Calculated properties

## AlCr₂Mn₃ in P4/mmm, +0.75% equibiaxial strain in (100)
PBEsol results
electronic DOS in a window of about ±0.2 eV centered on the Fermi energy: 0.706 states/eV per atom
strain energy: 1.784 meV per atom
mean in-plane stress σ∥ (positive = tensile): 3.577 GPa

## Co₄PSi₃Y₂ in P4mm
mBEEF results
electronic DOS in a window of about ±0.2 eV centered on the Fermi energy: 0.435 states/eV per atom
spin polarization near EF: 19.96 %
largest atomic spin magnetic moment: 0.655 μ_B

## Al₂Cu₂IrPt in Fmm2
optB88-vdW results
electronic DOS in a window of about ±0.2 eV centered on the Fermi energy: 0.483 states/eV per atom

## NbV₅ in P3̄m1, uniaxial strain ε = -2% along [0001]
r2SCAN results
electronic DOS in a window of about ±0.2 eV centered on the Fermi energy: 1.508 states/eV per atom
strain energy: 1.442 meV per atom
uniaxial stress (tension positive): -1.689 GPa